We ran r2SCAN+U on FeIn(AsO4)2 in I-4m2 (at 600 K) and found that its median heat-carrier MFP is 4.2 nm, its median phonon group velocity (heat-carrying modes) is 2.7 km/s and its median phonon lifetime (heat-carrying modes) is 1.1 ps.
When LaBiAl2O6 in Imm2 (at 300 K) is calculated with r2SCAN, the median heat-carrier MFP is 4.0 nm, the median phonon group velocity (heat-carrying modes) is 3.0 km/s and the median phonon lifetime (heat-carrying modes) is 2.6 ps.
We ran r2SCAN on NaHoGeO4 in Pnma (at 600 K) and found that its median heat-carrier MFP is 16 nm, its median phonon group velocity (heat-carrying modes) is 2.6 km/s and its median phonon lifetime (heat-carrying modes) is 5.5 ps.
We ran r2SCAN on Mg6MnS8 in Fm-3m (at 300 K) and found that its median heat-carrier MFP is 22 nm, its median phonon group velocity (heat-carrying modes) is 3.5 km/s and its median phonon lifetime (heat-carrying modes) is 6.0 ps.
When Mg2SiSe4 in I-42m (at 600 K) is calculated with r2SCAN+rVV10, the median heat-carrier MFP is 20 nm, the median phonon group velocity (heat-carrying modes) is 2.0 km/s and the median phonon lifetime (heat-carrying modes) is 9.5 ps.
When GaAl3O6 in P-1 (at 600 K) is calculated with r2SCAN, the median heat-carrier MFP is 34 nm, the median phonon group velocity (heat-carrying modes) is 4.7 km/s and the median phonon lifetime (heat-carrying modes) is 6.3 ps.
We ran r2SCAN+rVV10 on BaAgSb in P63/mmc (at 300 K) and found that its median heat-carrier MFP is 29 nm, its median phonon group velocity (heat-carrying modes) is 1.9 km/s and its median phonon lifetime (heat-carrying modes) is 16 ps.
When SrGa2S4 (strontium thiogallate) in I422 (at 600 K) is calculated with r2SCAN, the median heat-carrier MFP is 10 nm, the median phonon group velocity (heat-carrying modes) is 2.7 km/s and the median phonon lifetime (heat-carrying modes) is 3.2 ps.
When CrWF6 in R-3 (at 600 K) is calculated with r2SCAN+U, the median heat-carrier MFP is 15 nm, the median phonon group velocity (heat-carrying modes) is 3.3 km/s and the median phonon lifetime (heat-carrying modes) is 4.3 ps.
We ran r2SCAN on Mg(IO3)2 in P21 (at 600 K) and found that its median heat-carrier MFP is 10 nm, its median phonon group velocity (heat-carrying modes) is 2.3 km/s and its median phonon lifetime (heat-carrying modes) is 4.3 ps.
When CuSbTe2 (copper antimony ditelluride) in Pnma (at 300 K) is calculated with r2SCAN+rVV10, the median heat-carrier MFP is 34 nm, the median phonon group velocity (heat-carrying modes) is 1.5 km/s and the median phonon lifetime (heat-carrying modes) is 21 ps.
We ran r2SCAN on TbNbO4 (terbium niobate) in C2/c (at 600 K) and found that its median heat-carrier MFP is 7.2 nm, its median phonon group velocity (heat-carrying modes) is 2.9 km/s and its median phonon lifetime (heat-carrying modes) is 2.2 ps.
When tetragonal pentatungsten trisilicide (at 600 K) is calculated with r2SCAN, the median heat-carrier MFP is 31 nm, the median phonon group velocity (heat-carrying modes) is 2.8 km/s and the median phonon lifetime (heat-carrying modes) is 12 ps.
We ran r2SCAN+U on MnSc2CrO6 in P21/c (at 600 K) and found that its median heat-carrier MFP is 15 nm, its median phonon group velocity (heat-carrying modes) is 4.2 km/s and its median phonon lifetime (heat-carrying modes) is 2.9 ps.
We ran r2SCAN on K2Zr(IO3)6 in R-3 (at 600 K) and found that its median heat-carrier MFP is 4.6 nm, its median phonon group velocity (heat-carrying modes) is 1.9 km/s and its median phonon lifetime (heat-carrying modes) is 2.1 ps.
We ran r2SCAN on CaMgF4 in C2/c (at 300 K) and found that its median heat-carrier MFP is 12 nm, its median phonon group velocity (heat-carrying modes) is 3.3 km/s and its median phonon lifetime (heat-carrying modes) is 3.3 ps.
When Cu4TiTe4 in I-42m (at 600 K) is calculated with r2SCAN, the median heat-carrier MFP is 39 nm, the median phonon group velocity (heat-carrying modes) is 1.9 km/s and the median phonon lifetime (heat-carrying modes) is 20 ps.
We ran r2SCAN+rVV10 on CdBe4Te5 in I-4m2 (at 600 K) and found that its median heat-carrier MFP is 22 nm, its median phonon group velocity (heat-carrying modes) is 1.8 km/s and its median phonon lifetime (heat-carrying modes) is 13 ps.
We ran r2SCAN+rVV10 on BaYAgTe2S in Cmcm (at 300 K) and found that its median heat-carrier MFP is 30 nm, its median phonon group velocity (heat-carrying modes) is 1.9 km/s and its median phonon lifetime (heat-carrying modes) is 15 ps.
We ran r2SCAN+U on BaFe2(PO4)2 in P1 (at 300 K) and found that its median heat-carrier MFP is 12 nm, its median phonon group velocity (heat-carrying modes) is 2.6 km/s and its median phonon lifetime (heat-carrying modes) is 4.9 ps.
When denningite-type CuMnTe4O10 (at 300 K) is calculated with r2SCAN+U, the median heat-carrier MFP is 24 nm, the median phonon group velocity (heat-carrying modes) is 2.1 km/s and the median phonon lifetime (heat-carrying modes) is 8.0 ps.
We ran r2SCAN+rVV10 on BiMgO2F in P4mm (at 600 K) and found that its median heat-carrier MFP is 20 nm, its median phonon group velocity (heat-carrying modes) is 2.4 km/s and its median phonon lifetime (heat-carrying modes) is 8.3 ps.
We ran r2SCAN+rVV10 on CsCuO in Cmcm (at 300 K) and found that its median heat-carrier MFP is 6.9 nm, its median phonon group velocity (heat-carrying modes) is 1.5 km/s and its median phonon lifetime (heat-carrying modes) is 4.7 ps.
We ran r2SCAN on NaCl-type manganese mononitride (at 600 K) and found that its median heat-carrier MFP is 14 nm, its median phonon group velocity (heat-carrying modes) is 3.9 km/s and its median phonon lifetime (heat-carrying modes) is 3.4 ps.